DFT results

At the DFT-r2SCAN level, Cs2CoBrF3 (P-3m1) shows a density of 4.05 g/cm³, an energy above competing phases of 117 meV/atom and a cohesive energy of 3.74 eV/atom. According to r2SCAN+U, FeRb2F4 (I4/mmm) has a formation energy of -2.8 eV/atom. At the DFT-PBE level, iridium monoboride (P-6m2) shows a formation energy of -0.2 eV/atom. According to DFT-r2SCAN, Pd2NpGe2 (I4/mmm) (spin-restricted) has a density of 10.93 g/cm³, a cohesive energy of 4.28 eV/atom and a states at Fermi level of 1.542 per eV per atom. At the DFT-r2SCAN level, BaBiNiRuO6 (R3) shows a net magnetic moment of 0.0 μB/atom. According to DFT-r2SCAN, V2ScB4C (P6_3/mmc) (spin-restricted) has a density of 4.75 g/cm³, a cohesive energy of 6.49 eV/atom and a states at Fermi level of 0.41 per eV per atom. According to DFT-r2SCAN, NpRb2F8 (I4/mmm) (remark: the magnetic order is undecided) has a largest atomic moment of 0.94 μB, a magnetisation of 0.05 T and a lead of parallel spins over the best other order of 0.0 meV per magnetic atom. At the DFT-r2SCAN level, Pd3BaGe2 (Imma) shows a calculated band gap of 0.0 eV. At the r2SCAN+rVV10 level, Ba2NBr (R-3m) shows a bulk modulus of 45 GPa. According to DFT-r2SCAN, Ni2Co2La2P3 (I-4m2) has a volume of 16 Å³/atom. At the PBEsol+DMFT at 600 K with a fixed double counting level, NiCr (P4/mmm) (double counting: fixed, kelvin: 600) shows a magnetic ions' share of the states at the poorer edge of the gap by DMFT, taken as 0 if there is no gap or a wide band sets it of 0.0 %. According to r2SCAN+rVV10, RhAgCs2Cl6 (P-3m1) has a volume of 28 Å³/atom.